crystal; symmetry; case; theory; remark; cell volume per atom [Å³ per atom]
Mn-Cu-Zn compound MnCu₂Zn; P4/mmm; -; MACE-MPA-0 (machine-learned potential); doubtful: it relaxed to a cell whose proportions differ from the given one's by over 8%; 13
Y5ScNi2Zn4; C2/m; -; r2SCAN; -; 21
V-Re compound VRe; Imma; -; revTPSS; -; 14
iron platinum fluoride (FePtF₆); P-31c; spins ferromagnetic; PBEsol; -; 12
yttrium platinum phosphide (YPtP); P-6m2; -; HSE06; -; 19
Ca-Ag-Ni-Au compound Ca₂Ag₂Ni₇Au; Pm; -; PBEsol; -; 14
Cd₂Al₂O₄Se; P-3m1; -; r2SCAN+D3(BJ); -; 13
Mg4Ir4Ga2SiGe; I4mm; -; PET-OMat-S (machine-learned potential); -; 18